With PBEsol, we obtain for SnTe3 in #129 a formation energy of -0.12 eV per atom.

With PBEsol, we obtain for the (001) facet of YNiGeSi in #63 (film thickness 8.0 Å) an E_surf of 1.41 J/m^2.

Calculations on the (11-20) facet of Sc4Ag2ZnGa in #166 (film thickness 7.1 Å) with MACE-MPA-0 (machine-learned potential) yield an E_surf of 1.16 J/m^2.

Calculations on rubidium incorporated on the potassium sublattice (6-fold site) in K3ReH6 in #225 (1/12 substitution) with r²SCAN yield a cell spin magnetic moment of 8 μB and a highest spin moment of any atom of 1.936 μB.

With TM, we obtain for the (111) facet of fcc Co (film thickness 6.0 Å) a density of states within about 0.2 eV of the Fermi energy of 1.182 states/eV per atom, an electron spin polarization in an energy window around E_F of -76.86 % and a highest spin moment of any atom of 1.815 μB.

Calculations on the (001) surface of CsAlSe2 in C2/c (11.1 Å film) with HSE06 yield an average distance from each atom to its closest neighbor of 2.676 Å, a film thickness measured between the outermost atomic centers of 10.12 Å and a shortest nearest-neighbor distance of 2.213 Å.

With PBEsol+SOC, we obtain for ScCrS3 in #148 a highest spin moment of any atom of 2.829 μB and a maximum on-site orbital magnetic moment (absolute value) of 0.023 μB.

Calculations on In2Sn5 in #71 with PBEsol yield a calculated electronic band gap of 0.00 eV.

Calculations on a neutral cobalt-on-vanadium antisite defect in VMnCo4Ga2 in #166 (32-atom cell, chemical potentials of the pure elements) with r²SCAN (remark: doubtful) yield a ΔE_f of 0.85 eV.

With PBEsol, we obtain for the (100) surface of Sr2CuWO6 in I4/m (10.7 Å film) a calculated electronic band gap of 0.00 eV.

Calculations on the (100) facet of YAsO in #44 (film thickness 5.9 Å) with BLYP (remark: doubtful: it includes the strain energy of another functional's geometry) yield an E_surf of 0.79 J/m^2.

With PBEsol, we obtain for Sr2FeCoN4 in #36 a density of states within about 0.4 eV of the Fermi energy of 0.592 states/eV per atom and a formation energy referenced to the Cmce phases of SrFeN2 and SrCoN2 of -14.41 meV per atom.

With HISS, we obtain for ScTa5Nb10C8 in #156 (pair arrangement: intermediate) a density of states within about 0.4 eV of the Fermi energy of 0.253 states/eV per atom.

Calculations on a neutral yttrium-site vacancy in Y2Sc2CSb2 in #139 (supercell of 35 atoms) with r²SCAN yield a maximum change in position of a host atom of 0.204 Å.

Calculations on a (110) slab of Ti3Co2Cu (approx. thickness 8 Å, Rh instead of the outermost Co) with PBEsol (remark: doubtful) yield a highest spin moment of any atom of 0.244 μB.

Calculations on a neutral iodine-site vacancy in CuFeBr2I2 in #5 (supercell of 30 atoms) with r²SCAN (remark: not the ground state) yield a cell spin magnetic moment of 24 μB and a highest spin moment of any atom of 3.690 μB.